At the DFT (r2SCAN) level, an In atom (bonded to 5 O; 4.00 Å from the defect) at interstitial H (charge -1; as H on metal; nearest metals Zn at 1.6 Å, Zn at 1.7 Å, In at 2.8 Å, Zn at 2.8 Å and Zn at 3.3 Å) in a-In-Zn-O (cation ratio In:Zn = 1:2) (remark: not checked against measurements; a learned potential made the glass; usually not the lowest form at this charge; without the cell's charged background, about 0.2 eV higher per unit of positive charge; with the core hole its sign may differ) shows an initial-state ΔBE(In 1s) vs. the In mean in the defect-free film of -0.34 eV and an In 1s BE shift (initial state only, same atom, defective minus pristine) of -0.01 eV.
According to DFT (r2SCAN), an In atom (neighbours O at 2.13, 2.15, 2.19 and 2.20 Å; H at 1.74 Å; nearest metal Zn at 3.15 Å; 1.74 Å from the defect) at an O vacancy holding two H (charge 0; as two H on metals; the missing O was bonded to 1 In and 2 Zn; nearest metals Zn at 2.0 Å, In at 2.1 Å, Zn at 2.3 Å, In at 3.4 Å and In at 3.4 Å) in a-In-Zn-O (cation ratio In:Zn = 2:1) (remark: not checked against measurements; a learned potential made the glass; with the core hole its sign may differ) has an initial-state ΔBE(In 1s) vs. the In mean in the defect-free film of 0.15 eV and an In 1s BE shift (initial state only, same atom, defective minus pristine) of 0.06 eV.
At the DFT (r2SCAN) level, an In atom (bonded to 6 O; 3.60 Å from the defect) at an O vacancy holding one H (charge -1; as H on metal; the missing O was bonded to 1 In and 2 Ga; nearest metals In at 1.7 Å, Ga at 1.9 Å, Ga at 2.4 Å, In at 3.2 Å and Ga at 3.4 Å) in amorphous In-Ga oxide (In:Ga = 2:1) (remark: not checked against measurements; a learned potential made the glass; it may ionize in a larger cell; metals trap two of the electrons, and in HSE06 such forms are almost never as stable as charge +1; without the cell's charged background, about 0.2 eV higher per unit of positive charge; with the core hole its sign may differ) shows an initial-state ΔBE(In 1s) vs. the In mean in the defect-free film of -0.09 eV and an In 1s BE shift (initial state only, same atom, defective minus pristine) of 0.00 eV.
At the DFT (r2SCAN) level, an In atom (bonded to 5 O; to 6 O without the defect; 2.51 Å from the defect) at an O vacancy holding two H (charge +2; as one H on metal and a hydroxyl; the missing O was bonded to 4 In; nearest metals In at 2.2 Å, In at 2.2 Å, In at 2.2 Å, In at 2.7 Å and In at 3.8 Å) in a-In-Ga-O (cation ratio In:Ga = 3:1) (remark: not checked against measurements; a learned potential made the glass; without the cell's charged background, about 0.2 eV higher per unit of positive charge; with the core hole its sign may differ) shows an initial-state ΔBE(In 1s) vs. the In mean in the defect-free film of 0.70 eV and an In 1s BE shift (initial state only, same atom, defective minus pristine) of 0.31 eV.